Calculated properties

- Bi$_{2}$Sn$_{2}$Au$_{3}$ (C2/m): PBEsol volume 25 Å³ per atom
- ReLiO$_{3}$ (R3c): PBEsol volume 10 Å³ per atom
- AuCu5 (Cmmm), (100) surface, 9.2 Å film: r2SCAN mean distance to the nearest neighbour 2.512 Å, distance between the film's outermost nuclei 7.529 Å, shortest distance between two atoms 2.460 Å
- CaPt2 (P63/mmc), neutral B interstitial, 36-atom cell: OFR2 density of states within about 0.4 eV of the Fermi level 0.519 states/eV per atom